DFT results

With DFT (r2SCAN), we obtain for lutetium-doped Hf0.5Zr0.5O2, antipolar orthorhombic phase (Pbca), 12.5% of cation sites doped, 3.12% of oxygen sites vacant as compensation (zero pressure, one Hf14Zr14Lu4O62 SQS) (remark: not checked against measurements) an E − E_Pca2_1 of -0.9 meV per formula unit.
Calculations on Be_In in bixbyite In2O3 [Ia-3] (24d Wyckoff site, 6-fold oxygen coordination, average distance 2.19 Å, chemical potentials equal to those of the pure elements) with rev-vdW-DF2 with HSE06 band edges (remark: not checked against measurements) yield a midgap formation energy of 0.88 eV and a lowest-formation-energy charge state at midgap of 1 e.